PBEsol gives trigonal Ga4InAlP6 in P3m1 ((2,2) superlattice) a mass density of 3.997 g/cm3, a mean nearest-neighbour (NN) spacing of 2.367 Å, a cell parameter a of 3.898 Å, a lattice constant c of 38.30 Å, an average bond length from In to its 4 closest atoms of 2.483 Å and an average bond length from Al to its 4 closest atoms of 2.375 Å.

PBE gives FeCoPt3PdNi2 in Pmm2 (1 + 1 superlattice) a mass density of 14.15 g/cm3, a mean nearest-neighbour (NN) spacing of 2.618 Å, a cell parameter a of 3.755 Å, a b of 3.825 Å, a lattice constant c of 7.548 Å and an average bond length from Fe to its 12 closest atoms of 2.642 Å.

PBE+D3(BJ) predicts that VGeSe$_4$ in P$\bar{3}$m1 (2/2 SL) has a mass density of 5.900 g/cm3, a mean nearest-neighbour (NN) spacing of 2.526 Å, a cell parameter a of 3.506 Å, a lattice constant c of 23.24 Å, an average bond length from V to its 6 closest atoms of 2.514 Å and an average bond length from Ge to its 6 closest atoms of 2.539 Å.

PBEsol predicts that InAlN2 in Pmc21 has a mass density of 5.527 g/cm3, a mean nearest-neighbour (NN) spacing of 1.958 Å, a cell parameter a of 3.295 Å, a b of 5.760 Å, a lattice constant c of 5.376 Å and an average bond length from In to its 4 closest atoms of 2.151 Å.